With r2SCAN meta-GGA, we obtain for F$_{\mathrm{O}}$ in sapphire (alumina) (charge state +1, C2 symmetry) an interatomic distance d_F–Al from the defect F, averaged over 2 adjacent Al atoms of 1.936 Å and a total spin magnetic moment of 0 μ_B.